Ga1 Li2 [Cmcm], +2% uniaxial strain along [010] by r2SCAN -> lowest zone-centre optic mode frequency (negative when imaginary) 77.67 cm-1
O8 Pb2 Ti3 [C2/m], +1.5% biaxial strain in the (010) plane by PBEsol -> lowest zone-centre optic mode frequency (negative when imaginary) 71.79 cm-1, mean high-frequency relative permittivity 6.224, n<sub>avg</sub> (long-wavelength limit, mean over directions) 2.495
Hg2 Mg2 S5 Zn1 [R3m], -2.25% biaxial strain in the (11-20) plane by MACE-MPA-0 (machine-learned potential) -> lowest zone-centre optic mode frequency (negative when imaginary) 20.39 cm-1
B2 Ga3 P5 [Imm2] by r2SCAN -> lowest zone-centre optic mode frequency (negative when imaginary) 100.6 cm-1, average κ<sub>L</sub> at room temperature 45.39 W/m-K, mean phonon thermal conductivity κ<sub>ph</sub> at room temperature, excluding phonon-isotope scattering 47.73 W/m-K
SrYScTe4 [P2/m], +0.8% biaxial strain in the (001) plane by r2SCAN -> lowest zone-centre optic mode frequency (negative when imaginary) 49.31 cm-1
barium zirconium sulfide (BaZrS<sub>3</sub>) [Cmmm] by PBEsol -> lowest zone-centre optic mode frequency (negative when imaginary) 18.75 cm-1
Ag1 Se1 Tl1 [P4/nmm] by PBEsol -> lowest zone-centre optic mode frequency (negative when imaginary) 31.82 cm-1
iron diantimonide (FeSb<sub>2</sub>) [I4/mcm] by PBEsol -> lowest zone-centre optic mode frequency (negative when imaginary) 67.75 cm-1
S1 Se3 Zn4 [P3m1] by r2SCAN -> lowest zone-centre optic mode frequency (negative when imaginary) 44.86 cm-1, average κ<sub>L</sub> at room temperature 14.99 W/m-K, in-plane (⊥ c) lattice thermal conductivity at room temperature 15.54 W/m-K, c-axis κ<sub>lat</sub> at room temperature 13.91 W/m-K, mean phonon thermal conductivity κ<sub>ph</sub> at room temperature, excluding phonon-isotope scattering 15.66 W/m-K
Si3 Sn1 [Imm2], +1.6% uniaxial strain along [001], other dimensions held by HSE06 -> lowest zone-centre optic mode frequency (negative when imaginary) 52.39 cm-1
gallium antimonate (GaSbO<sub>4</sub>) [P2/c] by PBEsol -> lowest zone-centre optic mode frequency (negative when imaginary) 156.7 cm-1, mean high-frequency relative permittivity 4.777, n<sub>avg</sub> (long-wavelength limit, mean over directions) 2.186
C49 hafnium disilicide [Cmcm], at 4 GPa by MACE-MPA-0 (machine-learned potential) -> lowest zone-centre optic mode frequency (negative when imaginary) 104.3 cm-1
Ge2 Pd2 Y1 [I4/mmm] by PET-OMat-S (machine-learned potential) -> lowest zone-centre optic mode frequency (negative when imaginary) 81.38 cm-1
Al3 N7 Y4 [R3m] by r2SCAN -> lowest zone-centre optic mode frequency (negative when imaginary) 36.82 cm-1
Be1 Se2 Zn1 [I-42d], +3% shear strain between [110] and [001] by PBEsol -> lowest zone-centre optic mode frequency (negative when imaginary) 84.78 cm-1, mean high-frequency relative permittivity 6.735, n<sub>avg</sub> (long-wavelength limit, mean over directions) 2.595
SnO2 [Pbca], +0.5% biaxial strain in the (001) plane by CAM-B3LYP (remark: doubtful: this method may have relaxed the cell to another structure than the given one) -> lowest zone-centre optic mode frequency (negative when imaginary) 75.93 cm-1